DFT results

1. cubic SnCo2V in Fm-3m, (110) surface, 6.4-Å-thick slab: RPBE electronic density of states near the Fermi level (within about 0.2 eV) 1.147 states/eV per atom, spin polarization P close to the Fermi level 35.56 %, maximum site-projected spin moment 0.931 μB
2. monoclinic Ni2GeSi in P21/m, (010) surface, 8.4-Å-thick slab: LDA electronic density of states near the Fermi level (within about 0.2 eV) 0.393 states/eV per atom
3. WGeSi in I4mm: PBE electronic density of states near the Fermi level (within about 0.2 eV) 0.175 states/eV per atom, mean Fermi speed 4.776 10⁵ m/s
4. Ni2Ta, slab model of the (110) surface, t ≈ 11 Å, outermost Ni atoms replaced with Ti: r²SCAN electronic density of states near the Fermi level (within about 0.2 eV) 1.143 states/eV per atom
5. monoclinic In2Ni3Sb2 in Cm, (010) surface, 10.2-Å-thick slab: PBE electronic density of states near the Fermi level (within about 0.2 eV) 0.595 states/eV per atom
6. orthorhombic AlRe2Y2Sb in Amm2, (010) surface, 4.2-Å-thick slab: PBEsol electronic density of states near the Fermi level (within about 0.2 eV) 0.831 states/eV per atom
7. α-CTa2 in P-3m1, (11-20) surface, 7.7-Å-thick slab: r²SCAN electronic density of states near the Fermi level (within about 0.2 eV) 0.567 states/eV per atom
8. rhombohedral TaSiC2 in R3m, (11-20) surface, 9.6-Å-thick slab: rev-vdW-DF2 electronic density of states near the Fermi level (within about 0.2 eV) 0.245 states/eV per atom